Computed values

- monoclinic Ga₄Al₂SbPAs₄ [C2], (001) in-plane biaxial strain of +2%, no out-of-plane cell relaxation: LDA (remark: doubtful: the gap is so narrow that the bands may be inverted) mean electron mass 0.03 electron masses
- TiVO4 [P21/m], -1.5% biaxial strain in the (100) plane: PBE (remark: doubtful: the gap is so narrow that the bands may be inverted) mean electron mass 1.34 electron masses
- CaH12O6Br2 [P321], +1% uniaxial strain along [0001]: PBE mean electron mass 0.41 electron masses
- tetragonal ordered Hf₀.₂₅Zr₀.₇₅S₂ [P4̄m2]: revPBE mean electron mass 0.20 electron masses
- LiLa2RuO6 [P21/c], -2.25% biaxial strain in the (010) plane: PBE mean electron mass 1.57 electron masses
- orthorhombic tantalum niobium oxide TaNbO₅ [Pmc2₁], (001) in-plane biaxial strain of -2.25%, no out-of-plane cell relaxation: r2SCAN (remark: doubtful: a control may not isolate what it is meant to, or may not be quite as described) mean electron mass 0.77 electron masses
- Li3SnC2 [Imm2]: PBE (remark: doubtful: the gap is so narrow that the bands may be inverted) mean electron mass 0.87 electron masses
- orthorhombic aluminium phosphate (AlPO₄) [Pnma]: LDA mean electron mass 0.48 electron masses
- monoclinic indium gallium nitride InGa₂N₃ [Cm], (100) in-plane biaxial strain of +2%, no out-of-plane cell relaxation: PBE (remark: doubtful: the gap is so narrow that the bands may be inverted) mean electron mass 0.05 electron masses
- H-LaBO3 [P21/m]: PBE+D3 mean electron mass 2.72 electron masses
- trigonal Al₂B₄N₅P [P3m1]: r2SCAN+D3(BJ) mean electron mass 0.23 electron masses
- tetragonal calcium zirconate (CaZrO₃) [P4mm], in the PbZrO₃ lattice: PBE mean electron mass 0.66 electron masses
- AlB2N3 [Cm], -1.2% biaxial strain in the (001) plane: rev-vdW-DF2 mean electron mass 1.02 electron masses
- K2TaBiO6 [Fm-3m]: PBEsol mean electron mass 0.26 electron masses
- HfNbNO3 [P21], -1.5% biaxial strain in the (001) plane: PBEsol mean electron mass 1.18 electron masses
- monoclinic ordered In₀.₅Sc₀.₂₅Al₀.₂₅N [Cm]: PBE mean electron mass 0.18 electron masses